trigonal La$_9$Ni$_2$Sn$_3$ (space group P$\bar{3}$m1) by SG4 => volume 29.3 Å³ per atom